Calculated properties

When the Te self-interstitial in BaGeTeO6 (#188) is calculated with HSE, the transition level above valence band (+1/0) is 3.06 eV and the transition level below conduction band (+1/0) is 1.89 eV.
When BaSi2O2N2 (#60) is calculated with r2SCAN with HSE06 band edges (remark: only lower bounds), the p type limit above valence band is 1.34 eV and the n type limit below conduction band is 0.50 eV.